Cs3TaO8 (I-42m, no. 121), oxygen-site fluorine (site 1 of 2), 1/16 substitution by PBE0@PBE -> calculated highest occupied to lowest unoccupied eigenvalue gap 3.381 eV, total spin magnetic moment of the cell 1 μB, maximum site-projected spin moment 0.297 μB